{"compound": "La2MgNiO6", "space_group": "R-3, #148", "method": "r2SCAN+U", "V_zz at the O nucleus [×10²¹ V/m²]": 9.87, "EFG asymmetry (O)": 0.09, "unsigned quadrupole coupling constant (QCC) of O [MHz]": 6.11, "highest zero-field quadrupole resonance frequency of the O nuclei [MHz]": 1.83}
{"compound": "AcAuGa6", "space_group": "P4/mmm, #123", "method": "r2SCAN", "V_zz at the Ac nucleus [×10²¹ V/m²]": 4.19, "EFG asymmetry (Ac)": 0.00}